Computed values

At the PBE+D3(BJ) level, In3TeSeS [Cm] shows an atomic volume of 30.7 A^3/atom.
At the PET-MAD-S 1.6+D3(BJ) (machine-learned potential) level, SnSiO4 [P-421m] shows an atomic volume of 9.8 A^3/atom.
According to MACE-MPA-0 (machine-learned potential), MnZnTe2 [R-3m, rhombohedral] has an atomic volume of 24.2 A^3/atom.
According to GGA-PBE, V6SnGe [Pm-3] (+3% biaxial strain in the (001) plane) has an atomic volume of 14.9 A^3/atom.
According to PBE+D3(BJ), MoSSe [P-3m1, trigonal] has an atomic volume of 18.5 A^3/atom.
At the PET-OMat-S (machine-learned potential) level, C15 CsBi2 shows an atomic volume of 39.6 A^3/atom.
According to EAM (force field), PtAgCuAl [Pmmm, orthorhombic] (remark: doubtful: it relaxed to a cell whose proportions differ from the given one's by over 8%) has an atomic volume of 14.6 A^3/atom.
At the PET-MAD-S 1.6 (machine-learned potential) level, Hf2CN [R-3m] shows an atomic volume of 12.1 A^3/atom.
According to PET-OMAD-S (machine-learned potential), TiSi (titanium monosilicide) [Cmmm, orthorhombic] (biaxial ε∥ = +1.2%, (100) plane) has an atomic volume of 14.2 A^3/atom.
According to GGA-PBEsol, PtLi3Sn4 [P2/m] has an atomic volume of 21.3 A^3/atom.
At the GGA-PBEsol level, PbBi2Te4 [I-4m2, tetragonal] shows an atomic volume of 35.0 A^3/atom.
According to PET-OMat-S (machine-learned potential), ordered NiGe0.5Si0.5 [Pmm2, orthorhombic] (+0.8% [100] uniaxial strain) has an atomic volume of 12.4 A^3/atom.